First-principles data

| Compound | Symmetry | Case | Method | Remark | Result | observed |
|---|---|---|---|---|---|---|
| As2Ba4O | I4mm | - | r²SCAN+rVV10 | - | magnetic moment 0.00 μB/atom | - |
| F6GaLa | R-3 | without spin polarization | r²SCAN+U | - | computed VBM–CBM gap 6.26 eV | - |
| HfS2I2 | C2/m | - | HSE | - | computed smallest valence-to-conduction band separation at the same k-point 2.42 eV | - |
| SrCd(TeO3)2 | P1 | - | DD-r²SCANH with spin-orbit coupling | - | computed VBM–CBM gap 5.19 eV | - |
| CuLiNb2O6 | R3 | - | HSE | - | computed VBM–CBM gap 2.38 eV | - |
| Ga4LiMg | P-6m2 | - | r²SCAN | - | heat of formation -0.23 eV atom⁻¹ | - |
| F6LiSb | R-3 | - | HSE | - | computed smallest valence-to-conduction band separation at the same k-point 7.80 eV | - |
| Sc2ReC2 | C2/m | - | r²SCAN+rVV10 | - | heat of formation -0.56 eV atom⁻¹ | - |
| AgO | P6222 | - | r²SCAN | - | density 7.93 g/cm³; energy above the convex hull of competing phases 21 meV atom⁻¹; atomisation energy per atom 2.99 eV atom⁻¹; Fermi-level density of states 0.46 per eV per atom | AgO (P21/c): density = 7.4 g/cm³ (pycnometer) |
| P2ThY | P4/mmm | - | r²SCAN | - | r2SCAN resistivity of a square wire of width 8 nm at 300 K 28.4 μΩ·cm | - |
| PaSe | P-6m2 | - | r²SCAN | - | volume 25.0 Å^3/atom | - |
| La2O6TiZn | P21/c | - | r²SCAN | - | heat of formation -3.27 eV atom⁻¹ | - |
| HInS2 | Pmn21 | - | r²SCAN | - | density 3.76 g/cm³ | - |
| BaIn4 | I4/mmm | - | r²SCAN | - | r2SCAN resistivity of a square wire of width 8 nm at 300 K 54.7 μΩ·cm | - |
| O6Pb3Se | P21/m | - | HSE | - | computed smallest valence-to-conduction band separation at the same k-point 3.57 eV | - |
| ReTa3Tc2 | P-3m1 | - | PBEsol, harmonic | - | minimum PBEsol ω_opt at Γ (< 0 if imaginary) 150 1/cm; ω_max(Γ) (PBEsol, no NAC) 238 1/cm; PBEsol-calculated frequency of the lowest-lying cell-doubling phonon (negative for an unstable mode) 88 1/cm; GGA-PBEsol frequency of the leading phonon instability (negative, 0 if absent) 0 1/cm; PBEsol highest phonon frequency ω_max 245 1/cm; mean vibrational frequency calculated with the PBEsol functional 174 1/cm | - |
| Al2CaSi2 | P-3m1 | - | r²SCAN | - | heat of formation -0.36 eV atom⁻¹ | - |
| CISc2 | P63/mmc | - | r²SCAN | - | volume 18.9 Å^3/atom | - |
| Pt2CuAl4 | R-3m | - | r²SCAN | - | density 8.81 g/cm³; energy above the convex hull of competing phases 15 meV atom⁻¹; atomisation energy per atom 5.07 eV atom⁻¹; Fermi-level density of states 0.30 per eV per atom | - |
| Br9Cs3Sn2 | P63mc | - | HSE | - | computed smallest valence-to-conduction band separation at the same k-point 1.48 eV | - |
| Tl2MnVCl6 | Fm-3m | - | r²SCAN+U+rVV10 | - | magnetic moment 0.80 μB/atom | - |
| Br2FLu | Immm | - | HSE | - | computed smallest valence-to-conduction band separation at the same k-point 5.32 eV | - |
| KSb3Se8Sm2 | Pnma | - | r²SCAN+rVV10 | 4f moments left out | magnetic moment 0.00 μB/atom | - |
| Cs3PO4 | Pmmn | - | r²SCAN | without LO-TO splitting | maximum zone-center phonon frequency (no LO-TO splitting) 1022 1/cm | - |